DFT results

According to HSE06-D3//r2SCAN+rVV10, O2 precursor or reactant on an unpassivated β-Si3N4(10-10) surface (intact molecule, surface coverage 0.76 nm^-2) (remark: not checked against measurements; a bond of the surface opens) has an energy of adsorption, negative when adsorption is favorable of -3.62 eV.
At the transition-state theory on RPBE with PBEsol's prefactor level, a single Pd adatom at an A step (with a square microfacet) of Pt(111) (remark: the same calculation in r2SCAN+rVV10 missed its lab check on barriers) shows a hopping rate per path for step descent at 25 °C of 430000 s⁻¹, a hopping rate per path for step descent at 100 °C of 9.5e+06 s⁻¹, a hopping rate per path for step descent at 250 °C of 3.2e+08 s⁻¹ and a hopping rate per path for step descent at 400 °C of 2.3e+09 s⁻¹.